Calculated properties

Calculations on InGa$_{5}$BAs$_{7}$ [R3m] with PET-OMAD-S (machine-learned potential) yield a frequency of the lowest Γ-point optical mode (negative values denote imaginary frequencies) of 29.82 cm-1.

With DFT-PBEsol, we obtain for CdMg5SSe5 [P3m1] a frequency of the lowest Γ-point optical mode (negative values denote imaginary frequencies) of 28.12 cm-1.

With N12, we obtain for SrCaMgH$_{6}$ [P3m1] a frequency of the lowest Γ-point optical mode (negative values denote imaginary frequencies) of -363.1 cm-1, a mean electronic dielectric constant ε$_{∞}$ of 5.081, a directionally averaged long-wavelength refractive index of 2.254 and a Δn (n$_{e}$ − n$_{o}$) of 0.044.

With SevenNet-l3i5+D3(BJ) (machine-learned potential), we obtain for YGaN$_{2}$ [C2/m] a frequency of the lowest Γ-point optical mode (negative values denote imaginary frequencies) of -138.7 cm-1.

Calculations on FeIr2Ga3 [P4/mmm] with PET-OMat-S (machine-learned potential) yield a frequency of the lowest Γ-point optical mode (negative values denote imaginary frequencies) of 65.53 cm-1.

With SevenNet-0 (machine-learned potential), we obtain for LiMnN [Pmn2$_{1}$] (remark: doubtful: it relaxed to a cell whose proportions differ from the given one's by over 8%) a frequency of the lowest Γ-point optical mode (negative values denote imaginary frequencies) of 117.4 cm-1.

With DFT-PBEsol, we obtain for HfNbCoSi2 [I-4m2] a frequency of the lowest Γ-point optical mode (negative values denote imaginary frequencies) of -129.8 cm-1.

With r2SCAN+D3(BJ), we obtain for C$_{16}$H$_{8}$N$_{2}$ [P$\bar{1}$] a frequency of the lowest Γ-point optical mode (negative values denote imaginary frequencies) of 52.46 cm-1.

Calculations on 2H-PbI$_{2}$ with DFT (LDA) yield a frequency of the lowest Γ-point optical mode (negative values denote imaginary frequencies) of 65.93 cm-1.

Calculations on Lu$_{2}$CrAlO$_{6}$ [P4/mmm] with DFT-PBEsol (remark: not the ground state) yield a frequency of the lowest Γ-point optical mode (negative values denote imaginary frequencies) of -305.2 cm-1.

With MACE-MPA-0 (machine-learned potential), we obtain for Hg4Mg4TeSSe6 [Cm] a frequency of the lowest Γ-point optical mode (negative values denote imaginary frequencies) of 16.29 cm-1.

Calculations on Ti$_{2}$CrPt$_{9}$ [P4/mmm] with MACE-MPA-0 (machine-learned potential) yield a frequency of the lowest Γ-point optical mode (negative values denote imaginary frequencies) of 64.87 cm-1.

Calculations on HfNbSiGe [P2$_{1}$/m] with PET-OMat-S (machine-learned potential) yield a frequency of the lowest Γ-point optical mode (negative values denote imaginary frequencies) of 105.5 cm-1.

Calculations on Ti$_{3}$Mg$_{5}$ [Pmmm] with PET-OMat-S (machine-learned potential) yield a frequency of the lowest Γ-point optical mode (negative values denote imaginary frequencies) of 128.6 cm-1.

Calculations on BaRhO$_{6}$Br [P312] with MACE-MPA-0+D3(BJ) (machine-learned potential) yield a frequency of the lowest Γ-point optical mode (negative values denote imaginary frequencies) of -91.51 cm-1.

Calculations on SrHgAs [P$\bar{6}$m2] with DFT-PBEsol yield a frequency of the lowest Γ-point optical mode (negative values denote imaginary frequencies) of -49.05 cm-1.

Calculations on CdZr$_{3}$C$_{2}$ [P6$_{3}$/mmc] with PET-OMat-S (machine-learned potential) yield a frequency of the lowest Γ-point optical mode (negative values denote imaginary frequencies) of 32.26 cm-1.

With PET-OMat-S (machine-learned potential), we obtain for Ti2Pt2In [P4/mbm] a frequency of the lowest Γ-point optical mode (negative values denote imaginary frequencies) of 61.73 cm-1.

Calculations on Mo$_{3}$Rh$_{2}$Ni [P$\bar{6}$m2] with DFT-PBEsol yield a frequency of the lowest Γ-point optical mode (negative values denote imaginary frequencies) of 71.29 cm-1.

With PET-MAD-S 1.6 (machine-learned potential), we obtain for ZrSiC$_{2}$ [P$\bar{4}$m2] a frequency of the lowest Γ-point optical mode (negative values denote imaginary frequencies) of 263.3 cm-1.

With MACE-MPA-0 (machine-learned potential), we obtain for LaP$_{2}$ [Fm$\bar{3}$m] a frequency of the lowest Γ-point optical mode (negative values denote imaginary frequencies) of 149.8 cm-1.

Calculations on C5H10N2NiO8 [P-1] (at 4 GPa) with r2SCAN+rVV10 yield a frequency of the lowest Γ-point optical mode (negative values denote imaginary frequencies) of 62.08 cm-1.

Calculations on NpIr$_{2}$Si$_{2}$ [P4/nmm] (uniaxially strained by +2.25% along [001]) with PET-OMat-S (machine-learned potential) (remark: not the ground state) yield a frequency of the lowest Γ-point optical mode (negative values denote imaginary frequencies) of 61.88 cm-1.

Calculations on MgCu$_{2}$HfTe$_{4}$ [I$\bar{4}$2m] with DFT-PBEsol yield a frequency of the lowest Γ-point optical mode (negative values denote imaginary frequencies) of 39.66 cm-1.